With optB86b-vdW, we obtain for the lead germanide PbGe<sub>7</sub> [P3m1, #156] a formation energy of 0.12 eV atom⁻¹.
Calculations on the cobalt nickel aluminum silicide Co<sub>2</sub>Ni<sub>2</sub>AlSi<sub>7</sub> [Fmm2, #42] with PBE yield a formation energy of -0.46 eV atom⁻¹.
With PBEsol, we obtain for ZrTi<sub>3</sub>Si<sub>3</sub>Ge [Pm, #6] a formation energy of -0.82 eV atom⁻¹.
With PBE, we obtain for wurtzite gallium mononitride a formation energy of -0.46 eV atom⁻¹. As measured, it has a formation enthalpy of -37.7 kcal/mol (N2 equilibrium pressure).
Calculations on Er4SmNi2Bi [I4/mcm] with PBE yield a formation energy of -0.45 eV atom⁻¹.
With PBEsol, we obtain for the zirconium niobium carbide ZrNbC<sub>2</sub> [Pmmn, #59] a formation energy of -0.81 eV atom⁻¹.
With r2SCAN+rVV10, we obtain for NbWSe<sub>3</sub>Te [P3m1, #156] (remark: doubtful: it includes the strain energy of another functional's geometry) a formation energy of -0.62 eV atom⁻¹.
With optB88-vdW, we obtain for the magnesium copper oxide Mg<sub>2</sub>Cu<sub>3</sub>O<sub>5</sub> [Imm2, #44] a formation energy of -1.51 eV atom⁻¹.